{"compound": "normal spinel lithium zinc chloride", "method": "TASK", "theoretical difference between the minimum direct gap and the fundamental gap with the TASK functional [eV]": 0.00}
{"compound": "SmSCl", "space_group": "Pmmn, #59", "method": "TASK", "remark": "4f levels left out", "theoretical difference between the minimum direct gap and the fundamental gap with the TASK functional [eV]": 0.04}
{"compound": "alpha-zirconium chloronitride", "method": "TASK", "theoretical difference between the minimum direct gap and the fundamental gap with the TASK functional [eV]": 0.00}
{"compound": "indium monobromide", "space_group": "Cmcm, #63", "method": "TASK", "theoretical difference between the minimum direct gap and the fundamental gap with the TASK functional [eV]": 0.45}
{"compound": "RbIn3Br4", "space_group": "P-1", "method": "TASK", "theoretical difference between the minimum direct gap and the fundamental gap with the TASK functional [eV]": 0.05}
{"compound": "perovskite potassium trifluoromagnesate", "space_group": "Pm3̄m, #221", "method": "TASK", "theoretical difference between the minimum direct gap and the fundamental gap with the TASK functional [eV]": 0.30}
{"compound": "Na3ScF6", "space_group": "R3", "method": "TASK", "theoretical difference between the minimum direct gap and the fundamental gap with the TASK functional [eV]": 0.01}
{"compound": "delafossite copper tantalum nitride", "method": "TASK", "theoretical difference between the minimum direct gap and the fundamental gap with the TASK functional [eV]": 0.28}